Simulation summary

* PdNiGe<sub>2</sub> (space group P2<sub>1</sub>/m, No. 11): PBEsol+DMFT largest long-lived d-shell local moment in the paramagnetic state 0.043 μB, largest instantaneous d-shell magnetic moment 0.988 μB, quasiparticle mass enhancement factor m*/m<sub>b</sub> 1.120
* W2Mo2CrN5 (space group P3m1), P3m1 order with 9% unlike pairs: PBEsol+DMFT largest long-lived d-shell local moment in the paramagnetic state 1.864 μB, largest instantaneous d-shell magnetic moment 2.626 μB, quasiparticle mass enhancement factor m*/m<sub>b</sub> 2.179
* MoAlO<sub>2</sub> (space group R-3m, No. 166), pressure: 12 GPa: PBEsol+DMFT largest long-lived d-shell local moment in the paramagnetic state 0.113 μB, largest instantaneous d-shell magnetic moment 1.607 μB, quasiparticle mass enhancement factor m*/m<sub>b</sub> 1.110
* L10 FeNi (space group P4/mmm, No. 123): PBEsol+DMFT largest long-lived d-shell local moment in the paramagnetic state 2.075 μB, largest instantaneous d-shell magnetic moment 2.497 μB
* CsRbCdFeH<sub>6</sub> (space group P3m1, No. 156): PBEsol+DMFT largest long-lived d-shell local moment in the paramagnetic state 0.024 μB, largest instantaneous d-shell magnetic moment 1.327 μB
* Mn4Ru3Al (space group Immm): PBEsol+DMFT largest long-lived d-shell local moment in the paramagnetic state 2.382 μB, largest instantaneous d-shell magnetic moment 2.925 μB
* BaVS3 (space group Cmc21): PBEsol+DMFT largest long-lived d-shell local moment in the paramagnetic state 0.698 μB, largest instantaneous d-shell magnetic moment 1.824 μB, quasiparticle mass enhancement factor m*/m<sub>b</sub> 1.672
* Ba<sub>2</sub>MnMoO<sub>6</sub> (space group Fm-3m, No. 225): PBEsol+DMFT largest long-lived d-shell local moment in the paramagnetic state 4.680 μB, largest instantaneous d-shell magnetic moment 4.713 μB
* Co<sub>2</sub>Pt (space group Cmcm, No. 63), -1.2% strain applied along the [100] axis: PBEsol+DMFT largest long-lived d-shell local moment in the paramagnetic state 0.969 μB, largest instantaneous d-shell magnetic moment 1.691 μB, quasiparticle mass enhancement factor m*/m<sub>b</sub> 2.316
* Mn<sub>5</sub>Ga (space group Cmmm, No. 65), +1% (001) biaxial strain: PBEsol+DMFT largest long-lived d-shell local moment in the paramagnetic state 2.832 μB, largest instantaneous d-shell magnetic moment 3.163 μB
* Mn4N (space group Pm-3m), +3% biaxial strain in the (110) plane, other dimensions held: PBEsol+DMFT largest long-lived d-shell local moment in the paramagnetic state 3.431 μB, largest instantaneous d-shell magnetic moment 3.632 μB
* FeGe2F6 (space group P-1): PBEsol+DMFT largest long-lived d-shell local moment in the paramagnetic state 3.917 μB, largest instantaneous d-shell magnetic moment 3.928 μB
* LiFeHfSnO6 (space group R3): PBEsol+DMFT (remark: not the ground state) largest long-lived d-shell local moment in the paramagnetic state 4.716 μB, largest instantaneous d-shell magnetic moment 4.743 μB
* YCo<sub>2</sub>Si<sub>2</sub> (space group I4/mmm, No. 139), pressure: 20 GPa: PBEsol+DMFT largest long-lived d-shell local moment in the paramagnetic state 0.090 μB, largest instantaneous d-shell magnetic moment 1.339 μB, quasiparticle mass enhancement factor m*/m<sub>b</sub> 1.183
* K<sub>2</sub>VCl<sub>5</sub>Br (space group I4mm, No. 107), in the unit cell of Tl<sub>2</sub>VCl<sub>5</sub>Br: PBEsol+DMFT largest long-lived d-shell local moment in the paramagnetic state 1.074 μB, largest instantaneous d-shell magnetic moment 1.680 μB
* C<sub>12</sub>H<sub>11</sub>Cl<sub>3</sub>CoN<sub>6</sub> (space group P-1, No. 2): PBEsol+DMFT largest long-lived d-shell local moment in the paramagnetic state 2.837 μB, largest instantaneous d-shell magnetic moment 2.869 μB
* VCo<sub>7</sub> (space group P-6m2, No. 187): PBEsol+DMFT largest long-lived d-shell local moment in the paramagnetic state 0.553 μB, largest instantaneous d-shell magnetic moment 1.866 μB, quasiparticle mass enhancement factor m*/m<sub>b</sub> 1.713
* Cu<sub>2</sub>CrSnSe<sub>4</sub> (space group I-42m, No. 121): PBEsol+DMFT largest long-lived d-shell local moment in the paramagnetic state 4.388 μB, largest instantaneous d-shell magnetic moment 4.466 μB
* VSn<sub>2</sub>Pt<sub>2</sub>S<sub>10</sub> (space group P-3m1, No. 164): PBEsol+DMFT largest long-lived d-shell local moment in the paramagnetic state 1.268 μB, largest instantaneous d-shell magnetic moment 2.069 μB, quasiparticle mass enhancement factor m*/m<sub>b</sub> 2.145
* WNiP (space group P-62m), -3.6% uniaxial strain along [0001], other dimensions held: PBEsol+DMFT largest long-lived d-shell local moment in the paramagnetic state 0.036 μB, largest instantaneous d-shell magnetic moment 0.983 μB, quasiparticle mass enhancement factor m*/m<sub>b</sub> 1.076
* ScMn2B6 (scandium manganese boride) (space group #71), in the unit cell of YMn2B6: PBEsol+DMFT largest long-lived d-shell local moment in the paramagnetic state 0.692 μB, largest instantaneous d-shell magnetic moment 2.008 μB, quasiparticle mass enhancement factor m*/m<sub>b</sub> 1.813
* Zr<sub>3</sub>NiO (space group Cmcm, No. 63), (010) in-plane biaxial strain of +2.25%, no out-of-plane cell relaxation: PBEsol+DMFT largest long-lived d-shell local moment in the paramagnetic state 0.045 μB, largest instantaneous d-shell magnetic moment 1.059 μB, quasiparticle mass enhancement factor m*/m<sub>b</sub> 1.060
* Cr<sub>3</sub>Co (space group Pm-3n, No. 223), +1.6% strain applied along the [001] axis: PBEsol+DMFT largest long-lived d-shell local moment in the paramagnetic state 0.367 μB, largest instantaneous d-shell magnetic moment 2.012 μB, quasiparticle mass enhancement factor m*/m<sub>b</sub> 1.482
* ZrNi2Al5 (space group I4/mmm): PBEsol+DMFT largest long-lived d-shell local moment in the paramagnetic state 0.028 μB, largest instantaneous d-shell magnetic moment 0.924 μB, quasiparticle mass enhancement factor m*/m<sub>b</sub> 1.074
* NbMn2Te6 (space group C2/m), +0.8% biaxial strain in the (010) plane: PBEsol+DMFT largest long-lived d-shell local moment in the paramagnetic state 2.860 μB, largest instantaneous d-shell magnetic moment 3.170 μB
* MnNi<sub>5</sub>Cu<sub>2</sub> (space group I4/mmm, No. 139), pressure: 4 GPa: PBEsol+DMFT largest long-lived d-shell local moment in the paramagnetic state 3.216 μB, largest instantaneous d-shell magnetic moment 3.449 μB
* Ti2Fe2Ir2SnAl (space group P-4m2), -3% uniaxial strain along [110]: PBEsol+DMFT largest long-lived d-shell local moment in the paramagnetic state 0.649 μB, largest instantaneous d-shell magnetic moment 1.775 μB, quasiparticle mass enhancement factor m*/m<sub>b</sub> 2.042
* NbTi<sub>2</sub>O<sub>6</sub> (space group P312, No. 149): PBEsol+DMFT largest long-lived d-shell local moment in the paramagnetic state 0.405 μB, largest instantaneous d-shell magnetic moment 1.385 μB, quasiparticle mass enhancement factor m*/m<sub>b</sub> 1.470
* Hf<sub>4</sub>CrFe<sub>3</sub> (space group P4/mmm, No. 123): PBEsol+DMFT largest long-lived d-shell local moment in the paramagnetic state 1.459 μB, largest instantaneous d-shell magnetic moment 2.407 μB, quasiparticle mass enhancement factor m*/m<sub>b</sub> 1.990
* C10H8Cl2CuI2N2 (space group P-1), +1.5% uniaxial strain along [100]: PBEsol+DMFT largest long-lived d-shell local moment in the paramagnetic state 0.705 μB, largest instantaneous d-shell magnetic moment 0.858 μB
* Co3PtCu4 (space group P2/m), -0.8% biaxial strain in the (001) plane: PBEsol+DMFT largest long-lived d-shell local moment in the paramagnetic state 1.279 μB, largest instantaneous d-shell magnetic moment 1.755 μB, quasiparticle mass enhancement factor m*/m<sub>b</sub> 3.538
* 1T-NbS2 (space group P-3m1): PBEsol+DMFT largest long-lived d-shell local moment in the paramagnetic state 0.161 μB, largest instantaneous d-shell magnetic moment 1.676 μB, quasiparticle mass enhancement factor m*/m<sub>b</sub> 1.117